Simulation summary

Q: What does HSE06 give for C substituting for As (CAs) in Ca6Sb2AsP (space group P2_1/c)?
A: The (0/1+) level relative to the valence band maximum is 0.23 eV, the (0/1+) level's depth below the conduction band minimum is 1.46 eV, the (1−/0) level relative to the valence band maximum is 0.83 eV and the (1−/0) level's depth below the conduction band minimum is 0.87 eV.

Task: estimate the HSE06 result for C substituting for O (CO) in Ti3W(PO4)6 (space group R3) (at (0.18, 0.72, 0.83) on the 9b Wyckoff position) (remark: further charges may be stable).
Answer: (3+/4+) level relative to the valence band maximum 1.29 eV, (3+/4+) level's depth below the conduction band minimum 2.64 eV, (2+/3+) level relative to the valence band maximum 1.56 eV, (2+/3+) level's depth below the conduction band minimum 2.37 eV, (1+/2+) level relative to the valence band maximum 2.40 eV and (1+/2+) level's depth below the conduction band minimum 1.53 eV

Task: estimate the HSE06 result for Fe substituting for Sc (FeSc) in BiScS3 (space group P2_1/m).
Answer: (1−/0) level relative to the valence band maximum 0.69 eV and (1−/0) level's depth below the conduction band minimum 1.12 eV

Q: What does HSE06 give for Nb on W's site in Mg3WO6 (space group R-3) (site 3a at 0 0 0)?
A: The (1−/1+) level relative to the valence band maximum is 0.89 eV and the (1−/1+) level's depth below the conduction band minimum is 3.92 eV.